Compound & Symmetry & Functional & Remark & Total energy with respect to the Cmc21 structure [meV per atom] \\
\hline
SiTe & F$\bar{4}$3m & r2SCAN-L & doubtful: it includes the strain energy of another functional's geometry & 661.9 \\
Cu$_{2}$GeS$_{3}$ & Imm2 & HSE06 & doubtful: it includes the strain energy of another functional's geometry & 0.890 \\